DFT results

YCo2CmO6 (space group Pmc21) by r²SCAN+U -> mean Bader charge (Y) 2.25 e, mean Bader charge (Co) 1.53 e, mean Bader charge (Cm) 2.13 e, mean Bader charge (O) -1.24 e
salesite (Cu(IO3)(OH)) by r²SCAN+rVV10 -> mean Bader charge (Cu) 1.25 e, mean Bader charge (H) 0.63 e, mean Bader charge (I) 2.69 e, mean Bader charge (O) -1.14 e
CsLiN2H4S2O6 (space group P-1) by r2SCAN meta-GGA -> mean Bader charge (Cs) 0.92 e, mean Bader charge (Li) 0.91 e, mean Bader charge (N) -1.38 e, mean Bader charge (H) 0.45 e, mean Bader charge (S) 3.89 e, mean Bader charge (O) -1.45 e
monoclinic KCoB4O6F3 (space group P2_1/c) by r²SCAN+U -> mean Bader charge (K) 0.92 e, mean Bader charge (Co) 1.48 e, mean Bader charge (B) 2.45 e, mean Bader charge (O) -1.60 e, mean Bader charge (F) -0.87 e
orthorhombic NiScGaO4 (space group Imma) by r²SCAN+U -> mean Bader charge (Ni) 1.31 e, mean Bader charge (Sc) 2.09 e, mean Bader charge (Ga) 1.94 e, mean Bader charge (O) -1.33 e
monoclinic Tl3Ce2YSe6 (space group C2/m) by r²SCAN+rVV10 -> mean Bader charge (Tl) 0.56 e, mean Bader charge (Ce) 1.79 e, mean Bader charge (Y) 1.95 e, mean Bader charge (Se) -1.20 e
tetragonal La2Rh4GaGe3 (space group P-4m2) by r2SCAN meta-GGA -> mean Bader charge (La) 1.60 e, mean Bader charge (Rh) -0.85 e, mean Bader charge (Ga) 0.27 e, mean Bader charge (Ge) -0.03 e
monoclinic Ca2NiIO6 (space group P2_1/c) by r²SCAN+U -> mean Bader charge (Ca) 1.62 e, mean Bader charge (Ni) 1.33 e, mean Bader charge (I) 2.97 e, mean Bader charge (O) -1.26 e
orthorhombic Sc5PtAu2 (space group Pbam) by r2SCAN meta-GGA -> mean Bader charge (Sc) 1.52 e, mean Bader charge (Pt) -2.87 e, mean Bader charge (Au) -2.38 e
trigonal KCdNpBr6 (space group P-31c) by r²SCAN+U -> mean Bader charge (K) 0.87 e, mean Bader charge (Cd) 1.11 e, mean Bader charge (Np) 2.01 e, mean Bader charge (Br) -0.67 e
monoclinic MnTeS (space group P2/m) by r²SCAN+rVV10 -> mean Bader charge (Mn) 1.09 e, mean Bader charge (Te) -0.25 e, mean Bader charge (S) -0.84 e
monoclinic ScNi3As2 (space group C2/m) by r2SCAN meta-GGA -> mean Bader charge (Sc) 1.62 e, mean Bader charge (Ni) -0.08 e, mean Bader charge (As) -0.69 e
orthorhombic Fe2OCl2 (space group Fddd) by r²SCAN+U -> mean Bader charge (Fe) 1.40 e, mean Bader charge (O) -1.36 e, mean Bader charge (Cl) -0.72 e
triclinic C18H14N2O4 (space group P-1) by r²SCAN+rVV10 -> mean Bader charge (C) 0.30 e, mean Bader charge (H) 0.16 e, mean Bader charge (O) -1.25 e, mean Bader charge (N) -1.34 e
orthorhombic Ba4Au3In (space group Pmm2) by r2SCAN meta-GGA -> mean Bader charge (Ba) 1.17 e, mean Bader charge (Au) -1.27 e, mean Bader charge (In) -0.86 e
monoclinic C3H4Cl2N4O4 (space group Cc) by r²SCAN+rVV10 -> mean Bader charge (C) 0.72 e, mean Bader charge (H) 0.17 e, mean Bader charge (O) -0.43 e, mean Bader charge (N) -0.27 e, mean Bader charge (Cl) -0.02 e